DFT results

crystal	case	functional	remark	result
2H-WS2 (P63/mmc) with Nb on 4.17% of the W sites (7.7×10²⁰ cm⁻³)	bulk layered crystal, periodic array of neutral dopants, at the undoped r2SCAN+rVV10 lattice, no spin-orbit coupling	TASK on r²SCAN+rVV10 geometries	not checked against measurements	energy of the conduction valley at 0.25 of the way from K to H relative to the band edge (undoped host) 0.022 eV; change on doping in the energy of the conduction valley at 0.25 of the way from K to H relative to the band edge 0.036 eV
tantalum-doped 2H-WS2 (P63/mmc) at a doping level of 5.7×10²⁰ atoms/cm³ (3.12% W-site substitution)	periodically doped bulk layered solid, neutral dopants, cell held at the pristine r2SCAN+rVV10 size and shape, no spin-orbit interaction	r²SCAN on r²SCAN+rVV10 geometries	not checked against measurements	energy of the conduction valley at 0.25 of the way from K to H relative to the band edge (undoped host) 0.168 eV; change on doping in the energy of the conduction valley at 0.25 of the way from K to H relative to the band edge 0.011 eV
arsenic-doped 2H-WS2 (P63/mmc) at a doping level of 7.7×10²⁰ atoms/cm³ (2.08% S-site substitution)	periodically doped bulk layered solid, neutral dopants, cell held at the pristine r2SCAN+rVV10 size and shape, no spin-orbit interaction	LAK on r²SCAN+rVV10 geometries	not checked against measurements	energy of the conduction valley at 0.25 of the way from K to H relative to the band edge (undoped host) 0.163 eV; change on doping in the energy of the conduction valley at 0.25 of the way from K to H relative to the band edge 0.023 eV
arsenic-doped 2H-MoSe2 (P63/mmc) at a doping level of 6.7×10²⁰ atoms/cm³ (2.08% Se-site substitution)	periodically doped bulk layered solid, neutral dopants, cell held at the pristine r2SCAN+rVV10 size and shape, no spin-orbit interaction	HSE06 on r²SCAN+rVV10 geometries	not checked against measurements	energy of the conduction valley at 0.25 of the way from K to H relative to the band edge (undoped host) 0.170 eV; change on doping in the energy of the conduction valley at 0.25 of the way from K to H relative to the band edge -0.008 eV; depth of the valence valley at K below the valence band edge (undoped host) 0.272 eV; change on doping in the depth of the valence valley at K below the valence band edge 0.036 eV
nitrogen-doped 2H-MoSe2 (P63/mmc) at a doping level of 6.7×10²⁰ atoms/cm³ (2.08% Se-site substitution)	periodically doped bulk layered solid, neutral dopants, cell held at the pristine r2SCAN+rVV10 size and shape, no spin-orbit interaction	r²SCAN on r²SCAN+rVV10 geometries	not checked against measurements; its carriers are neither clearly free nor bound	energy of the conduction valley at 0.25 of the way from K to H relative to the band edge (undoped host) 0.179 eV; change on doping in the energy of the conduction valley at 0.25 of the way from K to H relative to the band edge -0.105 eV; depth of the valence valley at K below the valence band edge (undoped host) 0.322 eV
2H-WSe2 (P63/mmc) with P on 1.56% of the Se sites (5.0×10²⁰ cm⁻³)	bulk layered crystal, periodic array of neutral dopants, at the undoped r2SCAN+rVV10 lattice, no spin-orbit coupling	TASK on r²SCAN+rVV10 geometries	not checked against measurements	energy of the conduction valley at 0.25 of the way from K to H relative to the band edge (undoped host) 0.096 eV; change on doping in the energy of the conduction valley at 0.25 of the way from K to H relative to the band edge -0.014 eV; depth of the valence valley at K below the valence band edge (undoped host) 0.222 eV; change on doping in the depth of the valence valley at K below the valence band edge 0.029 eV
2H-WS2 (P63/mmc) with 6.25% of the S atoms replaced by Cl (2.3×10²¹ cm⁻³)	periodically doped bulk layered solid, neutral dopants, cell held at the pristine r2SCAN+rVV10 size and shape, no spin-orbit interaction	LAK on r²SCAN+rVV10 geometries	not checked against measurements; dopant states pin the Fermi level, so the carrier count is an estimate	energy of the conduction valley at 0.25 of the way from K to H relative to the band edge (undoped host) 0.162 eV
2H-WSe2 (P63/mmc) with Nb on 2% of the W sites (3.2×10²⁰ cm⁻³)	bulk layered crystal, periodic array of neutral dopants, at the undoped r2SCAN+rVV10 lattice, no spin-orbit coupling	r²SCAN on r²SCAN+rVV10 geometries	not checked against measurements	energy of the conduction valley at 0.25 of the way from K to H relative to the band edge (undoped host) 0.255 eV; change on doping in the energy of the conduction valley at 0.25 of the way from K to H relative to the band edge 0.000 eV; depth of the valence valley at K below the valence band edge (undoped host) 0.225 eV; change on doping in the depth of the valence valley at K below the valence band edge -0.023 eV
2H-WS2 (P63/mmc) with Ta on 4.17% of the W sites (7.7×10²⁰ cm⁻³)	bulk layered crystal, periodic array of neutral dopants, at the undoped r2SCAN+rVV10 lattice, no spin-orbit coupling	LAK on r²SCAN+rVV10 geometries	not checked against measurements	energy of the conduction valley at 0.25 of the way from K to H relative to the band edge (undoped host) 0.163 eV; change on doping in the energy of the conduction valley at 0.25 of the way from K to H relative to the band edge 0.029 eV
2H-MoSe2 (P63/mmc) with Ta on 4.17% of the Mo sites (6.7×10²⁰ cm⁻³)	bulk layered crystal, periodic array of neutral dopants, at the undoped r2SCAN+rVV10 lattice, no spin-orbit coupling	r²SCAN on r²SCAN+rVV10 geometries	not checked against measurements	energy of the conduction valley at 0.25 of the way from K to H relative to the band edge (undoped host) 0.179 eV; change on doping in the energy of the conduction valley at 0.25 of the way from K to H relative to the band edge 0.011 eV; depth of the valence valley at K below the valence band edge (undoped host) 0.323 eV; change on doping in the depth of the valence valley at K below the valence band edge -0.072 eV
2H-WSe2 (P63/mmc) with 6.25% of the Se atoms replaced by P (2.0×10²¹ cm⁻³)	periodically doped bulk layered solid, neutral dopants, cell held at the pristine r2SCAN+rVV10 size and shape, no spin-orbit interaction	HSE06 on r²SCAN+rVV10 geometries	not checked against measurements	energy of the conduction valley at 0.25 of the way from K to H relative to the band edge (undoped host) 0.259 eV; change on doping in the energy of the conduction valley at 0.25 of the way from K to H relative to the band edge -0.087 eV; depth of the valence valley at K below the valence band edge (undoped host) 0.192 eV; change on doping in the depth of the valence valley at K below the valence band edge 0.368 eV
nitrogen-doped 2H-WSe2 (P63/mmc) at a doping level of 6.7×10²⁰ atoms/cm³ (2.08% Se-site substitution)	periodically doped bulk layered solid, neutral dopants, cell held at the pristine r2SCAN+rVV10 size and shape, no spin-orbit interaction	r²SCAN on r²SCAN+rVV10 geometries	not checked against measurements; its carriers are neither clearly free nor bound	energy of the conduction valley at 0.25 of the way from K to H relative to the band edge (undoped host) 0.255 eV; change on doping in the energy of the conduction valley at 0.25 of the way from K to H relative to the band edge -0.110 eV; depth of the valence valley at K below the valence band edge (undoped host) 0.224 eV
2H-WS2 (P63/mmc) with 12.5% of the W atoms replaced by Nb (2.3×10²¹ cm⁻³)	periodically doped bulk layered solid, neutral dopants, cell held at the pristine r2SCAN+rVV10 size and shape, no spin-orbit interaction	HSE06 on r²SCAN+rVV10 geometries	not checked against measurements	energy of the conduction valley at 0.25 of the way from K to H relative to the band edge (undoped host) 0.125 eV
2H-MoSe2 (P63/mmc) with 12.5% of the Mo atoms replaced by V (2.0×10²¹ cm⁻³)	periodically doped bulk layered solid, neutral dopants, cell held at the pristine r2SCAN+rVV10 size and shape, no spin-orbit interaction	HSE06 on r²SCAN+rVV10 geometries	not checked against measurements; its carriers are neither clearly free nor bound	energy of the conduction valley at 0.25 of the way from K to H relative to the band edge (undoped host) 0.171 eV; change on doping in the energy of the conduction valley at 0.25 of the way from K to H relative to the band edge -0.080 eV; depth of the valence valley at K below the valence band edge (undoped host) 0.274 eV
nitrogen-doped 2H-WSe2 (P63/mmc) at a doping level of 5.0×10²⁰ atoms/cm³ (1.56% Se-site substitution)	periodically doped bulk layered solid, neutral dopants, cell held at the pristine r2SCAN+rVV10 size and shape, no spin-orbit interaction	r²SCAN on r²SCAN+rVV10 geometries	not checked against measurements; its carriers are neither clearly free nor bound	energy of the conduction valley at 0.25 of the way from K to H relative to the band edge (undoped host) 0.255 eV; change on doping in the energy of the conduction valley at 0.25 of the way from K to H relative to the band edge -0.086 eV; depth of the valence valley at K below the valence band edge (undoped host) 0.224 eV
bromine-doped 2H-WS2 (P63/mmc) at a doping level of 5.7×10²⁰ atoms/cm³ (1.56% S-site substitution)	periodically doped bulk layered solid, neutral dopants, cell held at the pristine r2SCAN+rVV10 size and shape, no spin-orbit interaction	TASK on r²SCAN+rVV10 geometries	not checked against measurements; its carriers are neither clearly free nor bound	energy of the conduction valley at 0.25 of the way from K to H relative to the band edge (undoped host) 0.022 eV